Calculated properties

Crystal	Case	Theory	Remark	Result
the aqueous oxidation of the In-P bond of InCl2(H2O)-PH2 (a cluster model of InP) by Br2	3 further explicit waters, etchant at 1 mol/L, an alternative to the lowest path found, multistep oxidation	ωB97M-V/C-PCM//B3LYP-D4	this method missed its lab check; rough, as a constrained structure stands in for a saddle; the metal has fewer neighbors than in many solids, so may react far more easily than its film; the metal may hold too few waters; ωB97M-V's barriers on metals are below measured ones	effective activation Gibbs energy at 25 °C (maximum rise above the lowest preceding minimum, reactants included) 23.6 kJ mol⁻¹
the aqueous cleavage of the Si-N bond of SiF3-NHSiH3 (a cluster model of silicon nitride) by HF2⁻	1 further explicit water, etchant at 1 mol/L, associative path	LC-ωPBE-D3(BJ)/SMD//B3LYP-D4	this method missed its lab check; with so few waters the barrier may be far off; ωB97M-V's Si-N barriers are far below those from measured etch rates	effective activation Gibbs energy at 25 °C (maximum rise above the lowest preceding minimum, reactants included) 30.5 kJ mol⁻¹; log10 k (Eyring, per bond, k in s⁻¹, 25 °C, 1 M etchant) 7.4
aqueous-phase scission of the silicon–oxygen bond in Si(OSiH3)F2-OSiH3 (a molecular model for SiO2) by the HF2⁻ ion	extra explicit waters: 4, etchant: 1 M, mechanism: associative	ωB97M-V/C-PCM//B3LYP-D4	this method missed its lab check; rough, as its top isn't a saddle	effective activation Gibbs energy at 25 °C (maximum rise above the lowest preceding minimum, reactants included) 33.6 kJ mol⁻¹; log10 k (Eyring, per bond, k in s⁻¹, 25 °C, 1 M etchant) 6.9
Si–N bond cleavage by aqueous H2F3⁻ in the silicon nitride cluster model Si(NHSiH3)(OH)2-NHSiH3	extra explicit waters: 3, etchant: 1 M, mechanism: associative	r2SCAN-D4/SMD//B3LYP-D4	this method missed its lab check; ωB97M-V's Si-N barriers are far below those from measured etch rates	effective activation Gibbs energy at 25 °C (maximum rise above the lowest preceding minimum, reactants included) 42.8 kJ mol⁻¹; log10 k (Eyring, per bond, k in s⁻¹, 25 °C, 1 M etchant) 5.3
oxidative attack of peracetic acid on the Ge–Si bond of GeH(SiH3)2–SiH3 (a cluster mimicking SiGe) in aqueous medium	3 additional explicit waters, etchant concentration 1 mol L⁻¹, via a stepwise oxidation mechanism, not the lowest route located	r2SCAN-D4/SMD//B3LYP-D4	this method missed its lab check; rough, as a constrained structure stands in for a saddle; ωB97M-V's barriers for Ge and SiGe are far above those from measured etch rates	effective activation Gibbs energy at 25 °C (maximum rise above the lowest preceding minimum, reactants included) 75.3 kJ mol⁻¹
the aqueous cleavage of the Si-N bond of Si(CH3)2(NH2)-NHSiH3 (a cluster model of SiCN) by H2F3⁻	3 further explicit waters, etchant at 1 mol/L, an alternative to the lowest path found, associative path	LC-ωPBE-D3(BJ)/SMD//B3LYP-D4	this method missed its lab check; ωB97M-V's Si-N barriers are far below those from measured etch rates	effective activation Gibbs energy at 25 °C (maximum rise above the lowest preceding minimum, reactants included) 52.1 kJ mol⁻¹
aqueous-phase hydrolysis of the Ge-Si linkage by H3O⁺ in the Ge(OH)3-SiH3 cluster representing SiGe	microsolvated by 3 additional H2O, c(etchant) = 1 mol/L, dissociative path	LC-ωPBE-D3(BJ)/SMD//B3LYP-D4	this method missed its lab check; probably too high, as the hydronium must stay beside the bond; ωB97M-V's barriers for Ge and SiGe are far above those from measured etch rates	effective activation Gibbs energy at 25 °C (maximum rise above the lowest preceding minimum, reactants included) 237.6 kJ mol⁻¹; log10 k (Eyring, per bond, k in s⁻¹, 25 °C, 1 M etchant) -28.8
H3PO4-assisted aqueous-phase reaction Ge(GeH3)2(OH)-GeH3 + H2O (Ge–Ge cleavage, Ge cluster model)	extra explicit waters: 3, etchant: 1 M, mechanism: direct (no adduct), path: alternative to the lowest found	PBE0-D3(BJ)/SMD//B3LYP-D4	this method missed its lab check; ωB97M-V's barriers for Ge and SiGe are far above those from measured etch rates	effective activation Gibbs energy at 25 °C (maximum rise above the lowest preceding minimum, reactants included) 142.7 kJ mol⁻¹
aqueous-phase hydrolysis of the In-As linkage by H3O⁺ in the In(OH)2(H2O)-AsH2 cluster representing InAs	6 additional explicit water molecules, 1 M etchant, hydrolysis	r2SCAN-D4/SMD//B3LYP-D4	this method missed its lab check; the metal has fewer neighbors than in many solids, so may react far more easily than its film; the metal may hold too few waters; ωB97M-V's barriers on metals are below measured ones	effective activation Gibbs energy at 25 °C (maximum rise above the lowest preceding minimum, reactants included) 80.4 kJ mol⁻¹; log10 k (Eyring, per bond, k in s⁻¹, 25 °C, 1 M etchant) -1.3
the aqueous cleavage of the Si-H bond of SiH3-H by water (helped by NH3)	3 further explicit waters, etchant at 1 mol/L, associative path	PBE0-D3(BJ)/SMD//B3LYP-D4	this method missed its lab check; rough, as its top isn't a saddle	effective activation Gibbs energy at 25 °C (maximum rise above the lowest preceding minimum, reactants included) 88.9 kJ mol⁻¹; log10 k (Eyring, per bond, k in s⁻¹, 25 °C, 1 M etchant) -2.8
splitting of the Si–N linkage of Si(NHSiH3)3-NH2 (a molecular model of silicon nitride) by a pair of HF molecules in aqueous media	associative reaction path, 1 M etchant as a preformed complex, 3 added explicit waters	r2SCAN-D4/SMD//B3LYP-D4	this method missed its lab check; ωB97M-V's Si-N barriers are far below those from measured etch rates	effective activation Gibbs energy at 25 °C (maximum rise above the lowest preceding minimum, reactants included) 28.0 kJ mol⁻¹; log10 of the Eyring rate constant per bond (s⁻¹) at 25 °C and 1 M preassociated etchant 7.9
the aqueous cleavage of the Si-H bond of SiH(OH)2-H by OH⁻	3 further explicit waters, etchant at 1 mol/L, associative path	ωB97M-V/SMD//B3LYP-D4	this method missed its lab check	effective activation Gibbs energy at 25 °C (maximum rise above the lowest preceding minimum, reactants included) 45.8 kJ mol⁻¹; log10 k (Eyring, per bond, k in s⁻¹, 25 °C, 1 M etchant) 4.8; log10 k_Eyring (second order, per bond, k in L mol⁻¹ s⁻¹, dilute limit, 25 °C) 5.9